Compound & Symmetry & Functional & Result \\
\hline
ErPt4In & F-43m & r2SCAN & wavelength of the dip in reflectivity 700 nm; reflectance R(λ_dip) 52 % \\
ScTaFeRu & P4mm & r2SCAN & R at λ = 450 nm 53 %; R at λ = 550 nm 51 %; R at λ = 633 nm 52 %; R at λ = 650 nm 52 % \\